Calculated properties

[r²SCAN] Mo (Im-3m), +1% uniaxial deformation along [110], cell otherwise fixed: electron-phonon coupling constant λ = 0.425, electrons' mean free path at 300 K = 12.96 nm; vs measured: unstrained Mo (bcc, Im-3m): electron–phonon coupling constant = 0.41 (by McMillan's formula, from McMillan equation with mu* = 0.13)
[r²SCAN] TaW (Cmme): electron-phonon coupling constant λ = 0.405, electrons' mean free path at 300 K = 9.820 nm